{"compound": "aqueous [ZrCl2(OH)3(H2O)]⁻", "system": "octahedral, singlet", "method": "B3LYP-D4/C-PCM with no outer waters", "shortest bond length from Zr to Cl [Å]": 2.588, "longest bond length from Zr to Cl [Å]": 2.604, "shortest bond length from Zr to hydroxide [Å]": 2.004, "longest bond length from Zr to hydroxide [Å]": 2.026, "bond length from Zr to water [Å]": 2.359}